First-principles data

Formula; Space group; Theory; Remark; Energy of mixing from GaSbSe2Te and GaBiSe2Te in the P3m1 structure [meV/atom]
Ga3BiSb2Se6Te3; P31m; r2SCAN-L; doubtful: it includes the strain energy of another functional's geometry; -0.578